Calculated properties

GaAl<sub>4</sub>BN<sub>6</sub> (Cm, #8)
functional: r2SCAN
mean distance from the N site to its first shell of neighbours: 1.840 Å